## La2PtCu3Al4 (P-4m2)
DFT-r2SCAN results
NN Cu–Al separation: 2.50 angstrom
NN Pt–Al separation: 2.50 angstrom
NN La–Cu separation: 3.28 angstrom

## CdSeHBr (C2/m, monoclinic)
r2SCAN+rVV10 results
NN H–Se separation: 1.47 angstrom
NN Cd–Br separation: 2.61 angstrom

## BaCa3Ni2 (C2/m)
r2SCAN+rVV10 results
first-neighbor distance r(Ni–Ni): 2.29 angstrom
NN Ca–Ni separation: 2.79 angstrom
NN Ba–Ni separation: 3.09 angstrom

## Os4TaTi5 (P4/mmm, tetragonal)
DFT-r2SCAN results
NN Ti–Os separation: 2.65 angstrom
NN Ti–Ta separation: 2.85 angstrom

## C6H9N3S3 (P63/m, hexagonal)
r2SCAN+rVV10 results
NN C–H separation: 1.09 angstrom
NN C–N separation: 1.33 angstrom
NN C–S separation: 1.74 angstrom

## GdSbO4 (P21/c, monoclinic)
DFT-r2SCAN results
NN Sb–O separation: 1.94 angstrom
NN Gd–O separation: 2.25 angstrom

## MoNb2Mg2O8 (C2/c, monoclinic)
r2SCAN+U results
NN Nb–O separation: 1.91 angstrom
NN Mg–O separation: 1.98 angstrom
NN Mo–O separation: 2.13 angstrom

## Mn8MoTa3 (P3m1, trigonal)
DFT-r2SCAN results
first-neighbor distance r(Mn–Mn): 2.40 angstrom
NN Ta–Mn separation: 2.86 angstrom
NN Ta–Mo separation: 2.87 angstrom

## BaIrGe2 (Cmcm)
DFT-r2SCAN results
NN Ir–Ge separation: 2.47 angstrom
NN Ba–Ge separation: 3.34 angstrom

## ZrLa4P5 (I4, tetragonal)
r2SCAN+rVV10 results
NN Zr–P separation: 2.74 angstrom
NN La–P separation: 2.92 angstrom

## Cu2SeF (C2/m)
DFT-r2SCAN results
NN Cu–F separation: 2.12 angstrom
NN Cu–Se separation: 2.33 angstrom

## NpNTe (P4/nmm)
r2SCAN+rVV10 results
NN Np–N separation: 2.27 angstrom
NN Np–Te separation: 3.23 angstrom

## Ag3Co2La8 (C2/m, monoclinic)
DFT-r2SCAN results
NN La–Co separation: 2.49 angstrom
first-neighbor distance r(Ag–Ag): 2.66 angstrom
NN La–Ag separation: 3.10 angstrom

## Pu2AgRbCl8 (P2/m, monoclinic)
r2SCAN+rVV10 results
NN Pu–Cl separation: 2.66 angstrom
NN Ag–Cl separation: 2.67 angstrom
NN Rb–Cl separation: 3.11 angstrom

## Co2KCsCl8 (P-1, triclinic)
r2SCAN+U+rVV10 results
NN Co–Cl separation: 2.17 angstrom
NN K–Cl separation: 3.11 angstrom
NN Cs–Cl separation: 3.53 angstrom

## N2H7PO4 (P212121, orthorhombic)
r2SCAN+rVV10 results
NN N–H separation: 1.02 angstrom
NN O–H separation: 1.02 angstrom
NN P–O separation: 1.52 angstrom

## LaNiPtZn (R3m)
DFT-r2SCAN results
NN Ni–Zn separation: 2.51 angstrom
NN Pt–Zn separation: 2.56 angstrom
NN La–Ni separation: 2.85 angstrom

## C11H18O4 (P21, monoclinic)
r2SCAN+rVV10 results
NN H–O separation: 0.98 angstrom
NN C–H separation: 1.08 angstrom
NN C–O separation: 1.22 angstrom

## AlPdNiMn (I-4m2, tetragonal)
DFT-r2SCAN results
NN Mn–Ni separation: 2.60 angstrom
NN Mn–Pd separation: 2.60 angstrom
NN Ni–Al separation: 2.60 angstrom

## ScMn2O4 (Imma, orthorhombic)
r2SCAN+U results
NN Mn–O separation: 1.98 angstrom
NN Sc–O separation: 2.07 angstrom

## CuSeF (Pmn21)
DFT-r2SCAN results
NN Cu–F separation: 1.95 angstrom
NN Cu–Se separation: 2.34 angstrom

## AuNi2Y6 (Immm, orthorhombic)
DFT-r2SCAN results
first-neighbor distance r(Ni–Ni): 2.29 angstrom
NN Y–Ni separation: 2.74 angstrom
NN Y–Au separation: 2.99 angstrom

## PuFr2O4 (I4/mmm, tetragonal)
r2SCAN+U results
NN Pu–O separation: 1.87 angstrom
NN Fr–O separation: 3.17 angstrom

## UTlLiS3 (Cmcm, orthorhombic)
DFT-r2SCAN results
NN Li–S separation: 2.39 angstrom
NN U–S separation: 2.71 angstrom
NN Tl–S separation: 3.18 angstrom